| Crystal | System | Method | Remark | Initial-state O 1s core-level binding energy shift relative to the O average in the defect-free film [eV] | Defect-induced initial-state shift in the O 1s binding energy of the same atom [eV] |
|---|---|---|---|---|---|
| InGaZnO4 (amorphous, low density, 4.75 g/cm³) | O atom (bonded to 3 In and 1 Zn; 3.99 Å from the defect) at interstitial H (charge -1; as a hydroxyl; nearest metals In at 2.6 Å, Zn at 2.7 Å, In at 2.7 Å, Ga at 3.0 Å and Ga at 3.1 Å) | r2SCAN | not checked against measurements; a learned potential made the glass; metals trap two of the electrons, and in HSE06 such forms are almost never as stable as charge +1; without the cell's charged background, about 0.2 eV higher per unit of positive charge; with the core hole its sign may differ | 0.30 | 0.01 |